Simulation summary

With GLLB-SC, we obtain for monoclinic Hf2TiSiO8 (space group #10) (6 GPa) an average electron effective mass of 1.71 m_e.
With HSE06 hybrid DFT, we obtain for tetragonal BeCu2HfTe4 (space group #82) a calculated Eg of 1.60 eV.
Calculations on orthorhombic tridymite (silica) (space group #20) with v2-sregTM yield an average electron effective mass of 0.57 m_e. Experimentally, SiO2 (amorphous) has an electron mass of 0.5 m_e (film, tunnelling effective mass, thermally grown thin oxide, Fowler-Nordheim tunnelling).
With DFT (PBEsol), we obtain for orthorhombic Y2Cu2Cd (space group #71) an enthalpy of formation of -0.28 eV atom⁻¹.
Calculations on orthorhombic ZrTiMn2Co2 (space group #44) with DFT (PBEsol) yield a crystal density of 7.946 g/cm³ and an average nearest-neighbour interatomic distance of 2.456 Å.
With rev-vdW-DF2, we obtain for GeAsSe (space group Pnna) (+2.25% biaxial strain in the (001) plane, other dimensions held) (remark: doubtful) a harmonic average of the effective mass of holes over crystal directions of 0.930 m_e.
Calculations on monoclinic Zn2HgS2Te (space group #8) with PET-MAD-S 1.6 (machine-learned potential) yield an enthalpy of formation of -0.62 eV atom⁻¹.
Calculations on monoclinic La4SnPTe2 (space group #10) with DFT (PBEsol) yield a cell parameter a of 7.717 Å, a lattice parameter b of 4.448 Å, a c of 7.803 Å, a crystal density of 6.308 g/cm³, an average nearest-neighbour interatomic distance of 3.097 Å and a β (conventional cell) of 109.3 deg.